At the r²SCAN+D3(BJ)-ATM level, AsP3O4F4 in P1 shows a formation energy of -1.94 eV per atom. According to HSE, Hf$_3$Al$_4$B$_2$ in #155 has a formation energy of -0.27 eV per atom.